[r²SCAN+rVV10] yttrium-doped Hf₀.₅Zr₀.₅O₂, monoclinic P21/c polymorph, 6.25% cation-site substitution, 1.56% of O sites vacant as compensation, epitaxially strained to the (111) plane of the polar phase at +1% biaxial strain, in its own lowest-energy orientation, single Hf₁₅Zr₁₅Y₂O₆₃ SQS (remark: the monoclinic phase is strongly distorted): crystallographic density = 7.589 g/cm3, effective frequency of the polar phonons = 242 cm^-1